hexagonal La$_{2}$O$_{3}$, $\mathrm{Cu_{La}}$ | HSE06 (remark: not converged with the cell's size; less sure for a partly filled d or f shell; r2SCAN misplaces the host's 4f levels; the carriers may be the host's own; a charge may not be stable; the host's gap may be too narrow; this method missed its lab check) | transition level above valence band (+4/+3) 0.32 eV | transition level below conduction band (+4/+3) 4.91 eV
cobalt substituting for tungsten next to one hydrogen adatom in free-standing monolayer 2H-WSe$_{2}$ | HSE06 (remark: such values missed their lab check) | transition level above valence band (+1/0) 0.32 eV | transition level below conduction band (+1/0) 1.76 eV | transition level relative to the vacuum level (+1/0) -5.16 eV | transition level above valence band (0/-1) 1.29 eV | transition level below conduction band (0/-1) 0.78 eV | transition level relative to the vacuum level (0/-1) -4.18 eV
alpha-Bi$_{2}$Te$_{3}$, $\mathrm{W_{Bi}}$ | HSE06 (remark: spin-orbit coupling matters here, and is left out; less sure for a partly filled d or f shell; this method missed its lab check) | transition level above valence band (+1/0) 0.17 eV | transition level below conduction band (+1/0) 0.69 eV
ZnGaInO$_{4}$ in P2/m, #10, $\mathrm{V_{Zn}}$–$\mathrm{Mg_{Zn}}$, ordered-cation model, N↑ − N↓ equivalent to 1 μB at q = +1 and 0 μB at q = 0 | HISS (remark: one charge is never the lowest (negative U); this method missed its lab check) | transition level above valence band (+1/0) 1.83 eV | transition level below conduction band (+1/0) 2.22 eV
B$_{4}$C in Cm, #8, $\mathrm{Sn_{C}}$, site 2a, first coordination shell 6 × B, average site–B distance 1.74 Å | HSE06 (remark: the host's gap may be too narrow) | transition level above valence band (+1/0) 0.12 eV | transition level below conduction band (+1/0) 3.69 eV
Al$_{2}$MgO$_{4}$ spinel in Fd$\bar{3}$m, #227, $\mathrm{W_{Mg}}$ | DD-RSH-CAM (remark: spin-orbit coupling matters here, and is left out; less sure for a partly filled d or f shell; the host's gap may be too wide) | transition level above valence band (+1/0) 6.76 eV | transition level below conduction band (+1/0) 2.48 eV | transition level above valence band (0/-2) 7.93 eV | transition level below conduction band (0/-2) 1.31 eV
monoclinic ZrO$_{2}$ in P2$_{1}$/c, #14, $\mathrm{Be_{Zr}}$, M$_{tot}$ = 0 μ_B at q = 0, M$_{tot}$ = 1 μ_B at q = -1, metastable state at q = 0 | r2SCAN (remark: it has rearranged away from the named sites; the same atoms are lower as another defect; one charge is never the lowest (negative U); this method missed its lab check) | transition level above valence band (0/-1) 0.34 eV | transition level below conduction band (0/-1) 3.82 eV
rutile TiO2 in P42/mnm, Zn on Ti's site | HSE06 (remark: the host's gap is unsure) | transition level above valence band (+2/0) 0.68 eV | transition level below conduction band (+2/0) 2.74 eV | transition level above valence band (0/-2) 0.69 eV | transition level below conduction band (0/-2) 2.73 eV
α-Al2O3 in R-3c, N on O's site next to Zr on Al's site, in its lowest form at each charge | DD-r2SCAN (remark: its two charges lie on unlike sites or axes; not checked against measurements) | transition level above valence band (0/-1) 8.02 eV | pressure coefficient of the transition level's height above the valence band (0/-1) 18 meV/GPa | pressure coefficient of the transition level's depth below the conduction band (0/-1) 32 meV/GPa
cubic Y$_{2}$O$_{3}$, $\mathrm{Bi_{Y}}$, at the Y site with 6 O neighbors (average distance 2.28 Å), spin moment 0 μB in the +2 charge state and 1 μB in the +1 charge state | r2SCAN (remark: one charge is never the lowest (negative U); this method missed its lab check) | transition level above valence band (+2/+1) 1.16 eV | transition level below conduction band (+2/+1) 3.51 eV
ceria (CeO$_{2}$), $\mathrm{Zr_{Ce}}$ | HSE06 (remark: less sure for a partly filled d or f shell; r2SCAN misplaces the host's 4f levels; the host's gap may be too narrow) | transition level above valence band (+3/+2) 0.90 eV | transition level below conduction band (+3/+2) 2.73 eV | transition level above valence band (+2/0) 1.47 eV | transition level below conduction band (+2/0) 2.16 eV
FeSi-type RuSi in P2$_{1}$3, #198, $\mathrm{K_{i}}$ | HSE06 (remark: an unsure finite-size correction; the carriers may be the host's own; a lower state may be missing; the guest may have taken a host atom's site; spin-orbit coupling matters here, and is left out; this method missed its lab check) | transition level above valence band (+1/0) 0.27 eV | transition level below conduction band (+1/0) 0.48 eV
polar orthorhombic HfO$_{2}$ in Pca2$_{1}$, #29, $\mathrm{Ta_{Hf}}$–$\mathrm{C_{O}}$, global-minimum configuration found for each charge state | r2SCAN (remark: its two charges lie on unlike sites or axes; not checked against measurements) | transition level above valence band (-1/-3) 4.56 eV | pressure coefficient of the transition level's height above the valence band (-1/-3) 23 meV/GPa | pressure coefficient of the transition level's depth below the conduction band (-1/-3) -12 meV/GPa
wurtzite GaN in P6$_{3}$mc, #186, $\mathrm{Si_{Ga}}$–$\mathrm{Li_{Ga}}$, global-minimum configuration found for each charge state | DD-r2SCAN (remark: not checked against measurements) | transition level above valence band (0/-1) 1.09 eV | pressure coefficient of the transition level's height above the valence band (0/-1) -9 meV/GPa | pressure coefficient of the transition level's depth below the conduction band (0/-1) 47 meV/GPa
Mo-site La in free-standing 2H-MoTe$_{2}$ single layer | r2SCAN+rVV10 (remark: such values missed their lab check) | transition level above valence band (+1/0) -0.23 eV | transition level below conduction band (+1/0) 1.41 eV | transition level relative to the vacuum level (+1/0) -5.31 eV | transition level above valence band (0/-1) 0.59 eV | transition level below conduction band (0/-1) 0.58 eV | transition level relative to the vacuum level (0/-1) -4.48 eV
hawleyite (CdS), $\mathrm{Pb_{Cd}}$ | HSE06 (remark: spin-orbit coupling matters here, and is left out) | transition level above valence band (+2/+1) 0.51 eV | transition level below conduction band (+2/+1) 1.59 eV | transition level above valence band (+1/0) 0.89 eV | transition level below conduction band (+1/0) 1.22 eV